Simulation summary

We ran transition-state theory on r2SCAN+rVV10 on the reaction Si-O + HBr → Si-Br + H-O of one molecule with one Si-O bond in PSG with a 1:8 P:Si atomic ratio (modeled as Si32P4O74) (at one 1.63 Å bond picked for a low transition state, with the attacked Si bonded to 4 O, and the leaving O to 2 Si at an angle of 126° to the bond) (remark: not checked against measurements; the glass is a bond-switching model; rough, as the saddle's unstable mode wasn't resolved; the attacked bond doesn't fully break; no tunnelling or back reaction) and found that its log10 of the prefactor in s⁻¹ (including the zero-point term, 900 °C) is 12.0.
When H interstitial in 2:1:1 (In:Ga:Zn) amorphous In-Ga-Zn oxide (171-atom sample no. 6) is calculated with DD-PBE0 (remark: a learned potential made the glass; not checked against measurements), the transition level below conduction band (+1/-1, between each charge's most stable site, counting only the hydride at -1) is -0.77 eV and the transition level below conduction band (+1/-1, between each charge's most stable site) is -0.66 eV.
We ran GGA-PBEsol on the (-301) twin domain boundary in β-Ga2O3 (remark: not checked against measurements) and found that its work of separation is 1.20 J/m².
When an O atom (bonded to 1 In, 1 Ga and 1 Zn; 2.90 Å from the defect) at interstitial H (charge -1; as H on metal; nearest metals Zn at 1.6 Å, Zn at 1.7 Å, In at 3.3 Å, Zn at 3.4 Å and Zn at 3.4 Å) in amorphous InGaZnO4 with a low mass density of 5.24 g cm⁻³ is calculated with LAK on r2SCAN geometries (remark: such values missed their lab check; a learned potential made the glass; usually not the lowest form at this charge), the quadrupole coupling C_Q of ¹⁷O is 4.80 MHz.
We ran transition-state theory on rev-vdW-DF2//r2SCAN+rVV10 on tetrakis(dimethylamido)titanium adsorbed on a full inhibitor layer of acetic acid (bound by AcOH + OH* → C2H3O2* + H2O; 4.1 per nm²), less one molecule per cell, on amorphous TiO2 with 4.1×10¹⁴ OH/cm² (1.46 nm² cell, gas at 10 Pa) (remark: not checked against measurements; one patch of a glass that a learned potential made; with estimated vibrations) and found that its log10 of the equilibrium fractional coverage by the intact molecule, ignoring reactions (250 °C) is -8.7.
We ran ωB97M-V/SMD//B3LYP-D4 with no outer waters on [Ru(HO2)3(H2O)3](aq) (octahedral, doublet, ligand bound by 3 O, protonated at O ×3; ligand, in any protonation state: peroxide) and found that its lowest Wiberg bond order from Ru to the ligand's O is 0.55, its highest Wiberg bond order from Ru to the ligand's O is 0.67, its lowest Wiberg bond order from Ru to water is 0.23 and its highest Wiberg bond order from Ru to water is 0.31.
When nickel impurity at the Σ5 (210)[001] symmetric tilt boundary in fcc rhodium (substituting for Rh, 3.1 solute atoms per nm²) is calculated with r2SCAN + Landauer transport (remark: this method missed its lab check on pure metals' clean boundaries; what a magnetic solute adds depends strongly on the functional; the functionals differ on the solute's moment; may not be converged), the specific resistance added to the clean boundary's is 0.109 fΩ m², the specific resistance is 0.417 fΩ m², the mean electron reflection probability is 49.6 % and the Landauer conductance per area is 1.188 ×10¹⁵ S/m².
When Sn incorporated on the C sublattice in 3C-silicon carbide (neutral) is calculated with r2SCAN + T-matrix and Boltzmann transport (remark: this method missed its lab check; may not be converged in the phonon mesh), the lattice thermal conductivity at 300 K (1e17 defects/cm³) is 499 W/(m K), the lattice thermal conductivity at 300 K (1e18 defects/cm³) is 468 W/(m K), the lattice thermal conductivity at 300 K (1e19 defects/cm³) is 366 W/(m K) and the lattice thermal conductivity at 300 K (1e20 defects/cm³) is 181 W/(m K).
We ran r2SCAN + T-matrix and Boltzmann transport on In incorporated on the Ga sublattice in gallium nitride (GaN) (neutral, 1e20 defects/cm³) (remark: this method missed its lab check) and found that its lattice thermal conductivity at 300 K (perpendicular to c) is 148 W/(m K) and its lattice thermal conductivity at 300 K (along c) is 148 W/(m K).
When the etch step F(g) → F (on the site's own Si), with none of the surface's bonds parted (the first reaction of F• near the Si-Si back bond of (*Si)3SiF) on Si(111) with a full layer of F, one on each top Si atom (1.15 nm² cell) is calculated with HSE06-D3(BJ)//r2SCAN+rVV10 (remark: not checked against measurements; its electronic state is in doubt), the reaction energy (from the separated reactants to the product) is -3.11 eV.
When a Se vacancy with added N near the interface of amorphous HfO2 on monolayer WSe2 (1.6 Å into the monolayer WSe2 from interface 1) is calculated with HSE06+D3(BJ) (remark: one site in one model; this method missed its lab check), the isotropic N-14 hyperfine coupling of the atom with the most spin (charge state 0) is 26.9 MHz.
When the reaction Ir(MeCp)(chd)* + H* → Ir(chd)* + MeCpH* on Ir(111) (MeCpH: 1-methylcyclopentadiene, chd: 1,3-cyclohexadiene) is calculated with optB88-vdW//rev-vdW-DF2 (remark: this method puts whole depositions too far uphill), the reaction energy (each species adsorbed separately) is -2.50 eV.
When TlCu6S4 (I4/mmm, tetragonal) (r2SCAN structure) is calculated with PBEsol + Boltzmann transport with a constant relaxation time (remark: the same calculation in r2SCAN missed its lab check on Hall coefficients for a constant mean free path; so anisotropic that a polycrystal's value can lie far from the mean), the ordinary weak-field Hall coefficient at 295 K (negative if electron-like) (field along a) is 2.77 ×10⁻¹⁰ m³/C, the ordinary weak-field Hall coefficient at 295 K (negative if electron-like) (field along c) is 4.68 ×10⁻¹⁰ m³/C and the ordinary weak-field Hall coefficient at 295 K (negative if electron-like) (averaged over directions) is 3.40 ×10⁻¹⁰ m³/C.
When rocksalt-structured GaN with substitutional Zr (18.8% of cation sites) and charge-compensating cation vacancies (6.25% of cation sites) (stress-free, one quasi-random Ga36Zr9N48 cell) is calculated with r²SCAN (remark: not checked against measurements), the lattice constant a is 4.336 Å.
When splitting of Ti(HBr)NBr* into TiNBr* + HBr* on the mixed nitrogen/titanium-terminated TiN(100) surface is calculated with r2SCAN+rVV10//rev-vdW-DF2 (remark: the same calculation in rev-vdW-DF2 missed its lab check; freeing the products takes more than this barrier; the barrier may be far too high, as the path may not begin at the reactant's lowest pose; only an estimate, as no saddle converged; a reactant or product has no intact minimum), the activation barrier from the adsorbed reactant is 0.08 eV.
When Ta/1H-MoS2 free-standing monolayer with a four-S vacancy cluster made of two adjacent empty columns (one Ta atom) (where it lands) is calculated with r2SCAN+rVV10 (remark: this method missed its lab check), the distance from the sheet's mid-plane is 1.61 Å.
When a 5-atom Au cluster on Mo(110) (lowest form found, unreacted with the surface) is calculated with GGA-PBEsol (remark: the same calculation in r2SCAN+rVV10 missed its lab check), the binding energy per atom against isolated adatoms (positive if bound) is 0.12 eV, the energy per atom relative to the bulk metal is -0.45 eV, the binding energy per atom against free atoms (positive if bound) is 4.19 eV and the energy to split into adsorbed clusters of 3 and 2 atoms is 0.24 eV.
When Al incorporated on the In sublattice in indium nitride (InN) (neutral, 1e20 defects/cm³, averaged over directions) is calculated with r2SCAN + T-matrix and Boltzmann transport (remark: this method missed its lab check), the lattice thermal conductivity at 200 K is 94.9 W/(m K), the lattice thermal conductivity at 400 K is 49.6 W/(m K) and the lattice thermal conductivity at 600 K is 33.8 W/(m K).
We ran r²SCAN on monoclinic (P21/c) Hf0.5Zr0.5O2 with Ga on 6.25% of the cation sites and F on 3.12% of the anion sites (stress-free, one quasi-random Hf15Zr15Ga2O62F2 cell) (remark: not checked against measurements) and found that its mean optical permittivity is 4.60.
We ran DD-PBE0 on HSE06 geometries on Ga incorporated on the Al sublattice in α-alumina (charge -1, spin 1/2, about C3 symmetry, nucleus: Al with 6 O at 1.85 to 1.99 Å, 3.37 Å from the atom with the most spin, mean of 3 alike) (remark: this charge is never the stable one; the isotropic part lacks core polarization) and found that its isotropic ²⁷Al hyperfine coupling a is 4.74 MHz and its axial ²⁷Al hyperfine coupling b (A∥ = a + 2b) is 0.54 MHz.
We ran r²SCAN on interstitial F in amorphous In-Zn oxide (In:Zn = 2:1) (charge -1, as a fluoride ion, with F bonded to In at 2.08 Å, In at 2.12 Å) (remark: a learned potential made the glass) and found that its highest harmonic wavenumber of the defect's atoms, with the host held is 474 cm-1 and its Bader charge of that F is -0.79 e.
We ran HSE06 ΔSCF on r2SCAN+rVV10 geometries on a surface O atom (bonded to H and Si, and to Hf of the adsorbate; level with the adsorbate-free surface's top heavy atom) beside the adsorbed product of the step O-HfCl3* + H2O → O-HfCl2(OH)* + HCl (earlier: HfCl4 binds at O-H and loses Cl as HCl) on α-cristobalite SiO2(101) surface with 4.9 single silanol groups per nm² (coverage 0.61 per nm²) (remark: its lab check passed, but had no case like this; the product may have lower forms) and found that its core-level O 1s binding energy (from the vacuum level of the adsorbate-free surface, calibrated to one measured line) is 539.79 eV and its core-level O 1s binding-energy shift (relative to the substrate's own line) is 1.84 eV.
We ran B2GP-PLYP-D3(BJ)//ωB97X-D3(BJ) on the gas-phase ion-pair formation e⁻ + HfCpF → HfF⁺ + Cp⁻ + e⁻ (remark: not checked against measurements) and found that its thermochemical threshold energy at 0 K is 9.71 eV.
When Sn migration by the vacancy mechanism in TiAlN2 (I41/amd) (an ordered alloy, on N's site, paired with a vacancy of N) is calculated with RPBE on r2SCAN geometries (remark: not checked against measurements; activation energies built on it missed their lab check), the migration barrier (along [010]) is 3.32 eV, the upper bound on the migration barrier (in all three dimensions) is 3.34 eV and the top of the highest hop in which the guest moves (above the lowest guest-vacancy pair) is 2.05 eV.